Calculated properties

Q: What does MACE-MPA-0 (machine-learned potential) give for Al2NP (space group R3m)?
A: The Hill shear modulus is 53.11 GPa, the E_Hill is 137.8 GPa, the C11 is 174.6 GPa, the C12 is 76.64 GPa, the C13 is 67.12 GPa and the C33 is 262.1 GPa.

Q: What does DFT-PBE give for the wurtzite gallium(III) antimonide (11-20) surface (space group P63mc) (thickness t = 12.9 Å) (remark: doubtful: it includes the strain energy of another functional's geometry)?
A: The surface formation energy is 0.41 J/m².

Q: What does DFT-PBEsol give for the tetragonal Sc4InN5 (110) surface (space group I4/mmm) (thickness t = 9.0 Å)?
A: The computed E_g is 0.79 eV.

Task: estimate the PBE+D3(BJ) result for a two-dimensional (2D) nanosheet of monoclinic SnPtSe4 (space group C2/m) (thickness 1 layer).
Answer: energy of cleavage 0.43 J/m²

Q: What does DFT (LDA) give for a neutral vacant niobium site (VNb) in hexagonal NbWS4 (space group P-6m2) (24-atom host supercell, chemical potentials taken from the elemental phases) (remark: doubtful: it includes the strain energy of another functional's geometry)?
A: The E_f is 5.86 eV.

Q: What does DFT-PBE give for Cu substituting for Zn in ZnSiN2 (space group P3m1) (1 in 9)?
A: The maximum local spin moment is 0.320 μ_B.

Task: estimate the DFT-PBEsol result for the (001) surface of In (space group Fm-3m) (21.1 Å film).
Answer: ⟨d_NN⟩ 3.269 Å, extent of the slab's atomic coordinates along the surface normal 18.54 Å and min. internuclear distance 3.253 Å

Task: estimate the DFT-PBE result for arsenic substituting for selenium (AsSe) in tetragonal Na2Ag2SeTe (space group P4mm) (1 out of 4).
Answer: computed electronic gap between occupied and empty levels 0.000 eV